## ZnTiN₂ (Pmc2₁, orthorhombic)
DFT (r2SCAN) results
calculated band gap: 2.5 eV

## Bi2Zr9N6 (P-62m)
DFT (r2SCAN) results
calculated band gap: 0.0 eV

## PbGaF7 (P21)
DFT (r2SCAN) results
calculated band gap: 2.1 eV

## RaIr₂P₂ (P3₂21, trigonal)
DFT (r2SCAN) results
calculated band gap: 0.2 eV

## La₄V₃O₁₂(PO₄) (P1, triclinic)
hybrid DFT (HSE06) results
calculated band gap: 5.1 eV

## Ac4GaN5 (Cmc21)
hybrid DFT (HSE06) results
calculated band gap: 1.5 eV

## KRhSe₂ (R3̄m, rhombohedral)
hybrid DFT (HSE06) results
calculated band gap: 1.8 eV

## γ-Ca₂GeO₄
hybrid DFT (HSE06) results
calculated band gap: 5.5 eV

## (COS)₂(CO₂)₉ (Pc, monoclinic)
hybrid DFT (HSE06) results
calculated band gap: 5.4 eV

## AlGeTe (R3̄m, rhombohedral)
hybrid DFT (HSE06) results
calculated band gap: 1.1 eV

## antifluorite K₂O (Fm3̄m, cubic)
DD-r2SCANH results
calculated band gap: 4.8 eV

## Ni₁₆Ag₃Sn₃As₇ (R3m, rhombohedral)
DFT (r2SCAN) results
calculated band gap: 0.0 eV